Simulation summary

fluorite CaF₂, vacancy on the F sublattice, total magnetic moment 0 μB for q = +1 and 1 μB for q = 0; r2SCAN (remark: such values missed their lab check); relaxation energy in charge state +1, from the equilibrium geometry of charge state 0: 1.89 eV; SHR in charge state +1, from the geometry of charge state 0: 55; effective phonon energy ħΩ in charge state +1, along the +1/0 configuration coordinate: 29 meV; effective phonon energy ħΩ in charge state 0, along the +1/0 configuration coordinate: 32 meV; emission linewidth at 0 K for hole capture by the 0 charge state: 0.63 eV
monoclinic Ga₂O₃, Cd incorporated on the Ga sublattice, 6-fold O-coordinated Ga site, mean distance 2.00 Å, total magnetic moment 1 μB for q = 0 and 0 μB for q = -1; DD-r2SCAN (remark: such values missed their lab check); relaxation energy in charge state 0, from the equilibrium geometry of charge state -1: 0.89 eV; SHR in charge state 0, from the geometry of charge state -1: 24; effective phonon energy ħΩ in charge state 0, along the 0/-1 configuration coordinate: 30 meV; relaxation energy in charge state -1, from the equilibrium geometry of charge state 0: 1.24 eV; SHR in charge state -1, from the geometry of charge state 0: 29; effective phonon energy ħΩ in charge state -1, along the 0/-1 configuration coordinate: 38 meV
α-quartz SiO2 (P3221), Ag on Si's site, net spin 1 μB at charge 0 and 0 μB at charge -1; HSE06 (remark: a lower electronic state was found; such values missed their lab check); relaxation energy in charge state 0, from the equilibrium geometry of charge state -1: 1.10 eV; SHR in charge state 0, from the geometry of charge state -1: 54; effective phonon energy ħΩ in charge state 0, along the 0/-1 configuration coordinate: 15 meV; relaxation energy in charge state -1, from the equilibrium geometry of charge state 0: 1.06 eV; SHR in charge state -1, from the geometry of charge state 0: 41; effective phonon energy ħΩ in charge state -1, along the 0/-1 configuration coordinate: 19 meV
wurtzite AlN (P6₃mc, hexagonal), defect pair of a vacancy on the N sublattice and Hf incorporated on the Al sublattice, total magnetic moment 1 μB for q = +1 and 2 μB for q = 0; DD-r2SCAN (remark: such values missed their lab check); relaxation energy in charge state +1, from the equilibrium geometry of charge state 0: 0.77 eV; SHR in charge state +1, from the geometry of charge state 0: 14; effective phonon energy ħΩ in charge state +1, along the +1/0 configuration coordinate: 46 meV; relaxation energy in charge state 0, from the equilibrium geometry of charge state +1: 0.77 eV; SHR in charge state 0, from the geometry of charge state +1: 14; effective phonon energy ħΩ in charge state 0, along the +1/0 configuration coordinate: 46 meV
zinc-blende ZnS (F4̄3m, cubic), Ni incorporated on the Zn sublattice, total magnetic moment 2 μB for q = 0 and 1 μB for q = -1; HISS (remark: such values missed their lab check); relaxation energy in charge state 0, from the equilibrium geometry of charge state -1: 0.27 eV; SHR in charge state 0, from the geometry of charge state -1: 10; effective phonon energy ħΩ in charge state 0, along the 0/-1 configuration coordinate: 22 meV; relaxation energy in charge state -1, from the equilibrium geometry of charge state 0: 0.27 eV; SHR in charge state -1, from the geometry of charge state 0: 10; effective phonon energy ħΩ in charge state -1, along the 0/-1 configuration coordinate: 23 meV
wurtzite GaN (P6₃mc, hexagonal), defect pair of the N self-interstitial and a H interstitial, total magnetic moment 0 μB for q = +2 and 1 μB for q = +1; r2SCAN (remark: a lower electronic state was found; the pair isn't bound at some charges; one charge would lose its carrier to a band; such values missed their lab check); relaxation energy in charge state +2, from the equilibrium geometry of charge state +1: 0.48 eV; SHR in charge state +2, from the geometry of charge state +1: 13; effective phonon energy ħΩ in charge state +2, along the +2/+1 configuration coordinate: 30 meV; relaxation energy in charge state +1, from the equilibrium geometry of charge state +2: 0.76 eV; SHR in charge state +1, from the geometry of charge state +2: 17; effective phonon energy ħΩ in charge state +1, along the +2/+1 configuration coordinate: 39 meV
MgO (Fm-3m), Hf on Mg's site, net spin 0 μB at charge +2 and 1 μB at charge +1; DD-r2SCAN (remark: such values missed their lab check); relaxation energy in charge state +2, from the equilibrium geometry of charge state +1: 1.37 eV; SHR in charge state +2, from the geometry of charge state +1: 17; effective phonon energy ħΩ in charge state +2, along the +2/+1 configuration coordinate: 80 meV; relaxation energy in charge state +1, from the equilibrium geometry of charge state +2: 1.37 eV; SHR in charge state +1, from the geometry of charge state +2: 17; effective phonon energy ħΩ in charge state +1, along the +2/+1 configuration coordinate: 78 meV
BN (F-43m), B on N's site, net spin 0 μB at charge +4 and 1 μB at charge +3; r2SCAN (remark: one charge is never the lowest (negative U); an unsure charge correction; such values missed their lab check); relaxation energy in charge state +4, from the equilibrium geometry of charge state +3: 1.50 eV; SHR in charge state +4, from the geometry of charge state +3: 20; effective phonon energy ħΩ in charge state +4, along the +4/+3 configuration coordinate: 72 meV; relaxation energy in charge state +3, from the equilibrium geometry of charge state +4: 1.71 eV; SHR in charge state +3, from the geometry of charge state +4: 23; effective phonon energy ħΩ in charge state +3, along the +4/+3 configuration coordinate: 71 meV
hexagonal La₂O₃, Hf incorporated on the La sublattice, total spin moment of 1 μB in the 0 charge state and 0 μB in the -1 charge state, with a metastable structure in the 0 charge state; r2SCAN (remark: one charge is never the lowest (negative U); from an extrapolated curve; such values missed their lab check); relaxation energy in charge state -1, from the equilibrium geometry of charge state 0: 0.52 eV; SHR in charge state -1, from the geometry of charge state 0: 14
rutile (TiO₂), Cu incorporated on the Ti sublattice, total magnetic moment 2 μB for q = -1 and 1 μB for q = -2; HSE06 (remark: depends on the cell's size; such values missed their lab check); relaxation energy in charge state -1, from the equilibrium geometry of charge state -2: 0.84 eV; SHR in charge state -1, from the geometry of charge state -2: 32; effective phonon energy ħΩ in charge state -1, along the -1/-2 configuration coordinate: 20 meV; relaxation energy in charge state -2, from the equilibrium geometry of charge state -1: 0.84 eV; SHR in charge state -2, from the geometry of charge state -1: 31; effective phonon energy ħΩ in charge state -2, along the -1/-2 configuration coordinate: 21 meV
β-Si3N4 (P63/m), Al on Si's site next to interstitial H, net spin 0 μB at charge 0 and 1 μB at charge -1, in a metastable form at charge 0; DD-r2SCAN (remark: a lower electronic state was found; one charge is never the lowest (negative U); from an extrapolated curve; such values missed their lab check); relaxation energy in charge state -1, from the equilibrium geometry of charge state 0: 2.37 eV
wurtzite ZnO, Pt incorporated on the Zn sublattice, total spin moment of 0 μB in the 0 charge state and 1 μB in the -1 charge state, with a metastable structure in the 0 charge state; HISS (remark: such values missed their lab check); relaxation energy in charge state 0, from the equilibrium geometry of charge state -1: 0.96 eV; SHR in charge state 0, from the geometry of charge state -1: 31; effective phonon energy ħΩ in charge state 0, along the 0/-1 configuration coordinate: 27 meV; relaxation energy in charge state -1, from the equilibrium geometry of charge state 0: 1.09 eV; SHR in charge state -1, from the geometry of charge state 0: 37; effective phonon energy ħΩ in charge state -1, along the 0/-1 configuration coordinate: 26 meV